At the hybrid DFT (HSE06) level, K2TiBr4Cl2 (space group #12) shows a calculated E_gap of 2.64 eV.